Calculated properties

compound	space group	functional	electronic DOS at the Fermi energy [per eV per atom]
GaRe₄Ti₅	P4/mmm	r²SCAN	0.63
Ca₂LaMn₂O₇	Cmcm	r2SCAN+U	0.049
AuHf₂Rh₅	Pbam	r²SCAN	0.69
CeMn₂Si₂	I4/mmm	r²SCAN	0.81
YCo6Si6	P6/mmm	r²SCAN	0.28
AlCoGaIr	P4mm	r²SCAN	0.24
ZrMn6Si6	P6/mmm	r²SCAN	0.23
Ba₅Si₄	C2/m	r²SCAN	0.23
Ag3Ni3TeO8	C2/m	r2SCAN+U	0.22
Ge₇La₃Mn₂	Cmmm	r²SCAN	0.60
Cs₃Np₃S₈Sn	R3̄m	r2SCAN+rVV10	0.32
Fe4Zn3	I4/mmm	r²SCAN	0.55
As₂NiSc₂	P6₃mc	r²SCAN	0.11
AlIn₂La₃	P3̄m1	r²SCAN	0.35
NaAlSi	P4/nmm	r²SCAN	0.13
GaV2Te4	C2/m	r2SCAN+rVV10	0.34